| crystal | space group | system | theory | remark | result | measured |
|---|---|---|---|---|---|---|
| Mg2Cd4S5Se | P3m1 | In at the Mg position (next to 1 S and 3 Se), site fraction 1/6 | LDA | doubtful: the moment doesn't fit the electron count, so bands are partly filled on this k-mesh | total magnetization of the cell 0.777 μ_B; largest atomic spin magnetic moment 0.204 μ_B | - |
| LaTe3 (lanthanum tritelluride) | Cmcm | - | PBE+D3(BJ) | - | density of states within about 0.2 eV of the Fermi energy 0.245 states/eV per atom | - |
| ilmenite-type magnesium metagermanate(11-20) surface | - | film thickness 5.0 Å | rigid-ion Morse (force field) | - | γ_surf 1.8 J/m^2 | - |
| SnPbSi4C5Ge | Cm | - | r2SCAN | - | mean atomic volume 14 Å³/atom | - |
| rhombohedral perovskite lanthanum aluminum oxide(11-20) surface | - | film thickness 8.1 Å | PBE | - | E_vac − E_VBM 6.1 eV | - |
| CsCl-type HfCo(110) surface | - | film thickness 6.7 Å | PW91 | - | density of states within about 0.2 eV of the Fermi energy 0.707 states/eV per atom; largest atomic spin magnetic moment 0.006 μ_B | - |
| HfZrGe2O8 | I-4m2 | Sb substituting for Ge (site 1 of 2), 1 in 6 | r2SCAN | doubtful: it includes the strain energy of another functional's geometry | substitution energy 3.8 eV | - |
| ordered GeSe0.5Te0.5 | Cm | - | r2SCAN | doubtful | direction-averaged hole mass mh (harmonic mean) 0.223 m_e | - |
| hexagonal CdH2O2 | - | neutral H-site vacancy, supercell of 30 atoms | r²SCAN+rVV10 | - | total magnetization of the cell 1 μ_B; largest atomic spin magnetic moment 0.627 μ_B | - |
| ordered Si0.5Ge0.5(001) surface | C2/c | 13.9-Å-thick slab passivated with hydrogen | HSE06@PBE | - | theoretical bandgap energy 1.6 eV | Si0.5Ge0.5 (alloy, amorphous): optical gap 1.43 eV (film, hydrogenated a-Si,Ge:H, about 50 at.% Ge, magnetron sputtered, Tauc plot) |
| ordered In0.5Ga0.5Se | P3m1 | freestanding sheet, 3-layer slab | vdW-DF-C09 | doubtful | EA 4.6 eV | - |
| ZrTiNbN3(010) surface | Imm2 | film thickness 6.6 Å | rev-vdW-DF2 | doubtful: it includes the strain energy of another functional's geometry | γ_surf 1.6 J/m^2 | - |
| FeCo3PtNi3 | Pmm2 | - | PBEsol | - | density of states within about 0.4 eV of the Fermi energy 1.138 states/eV per atom; spin polarization P close to the Fermi level -52.56 %; largest atomic spin magnetic moment 2.697 μ_B | - |
| ZrTi2O | Cmmm | (100) surface, 4.7 Å film | PBE | - | γ_surf 1.7 J/m^2 | - |
| MnFePd6 | Fm-3m | neutral Fe vacancy, 32-atom cell, from the pure elements | PET-OMat-S (machine-learned potential) | - | defect formation energy 1.5 eV | - |
| HfZrP2Cl2 | Pm | sheet, 2 layers | HSE06@PBE | - | theoretical minimum direct band gap 2.001 eV | - |
| ordered Cd0.8Zn0.2Se0.6S0.4 | Cm | - | PW91 | - | mean atomic volume 27 Å³/atom | - |
| Ba2SnTiO6 | Amm2 | - | PBEsol | - | me* 0.41 m_e | - |
| ordered Si2.5Ge0.5C2 | Cm | Ga at the Si position (site 2 of 5), site fraction 1/15 | PBE | doubtful: the k-mesh, or the interpolation on it, may be too coarse | density of states within about 0.4 eV of the Fermi energy 0.050 states/eV per atom | - |
| ordered Ga0.2Al0.8Sb(100) surface | Imm2 | film thickness 6.5 Å | PBE+D3(BJ) | doubtful: the gap is so narrow that the bands may be crossed or inverted | theoretical minimum direct band gap 0.354 eV | Ga0.2Al0.8Sb (alloy, F-43m): band gap 1.49 eV (300 K, cast ingot, p-type 8.6e17 to 2.8e18 cm-3, optical) |
| AlIn5N6 | P31m | (10-10) surface, 15.8 Å film | PBE | - | γ_surf 1.3 J/m^2 | - |
| Na3CaYSe4 | P-43m | neutral Ca-on-Y antisite, 36-atom cell | PBE | doubtful: the moment doesn't fit the electron count, so bands are partly filled on this k-mesh | total magnetization of the cell 0.757 μ_B; largest atomic spin magnetic moment 0.070 μ_B | - |
| Ti4CN3(11-20) surface | R-3m | film thickness 7.5 Å | r2SCAN | - | density of states within about 0.2 eV of the Fermi energy 0.394 states/eV per atom | - |
| CuNi3Zn4 | I4/mmm | Ag at the Ni position (next to 4 Ni and 8 Zn), 16.7% Ag-doped, under +1.6% (001) epitaxial strain | r²SCAN+rVV10 | - | density of states within about 0.4 eV of the Fermi energy 0.391 states/eV per atom | - |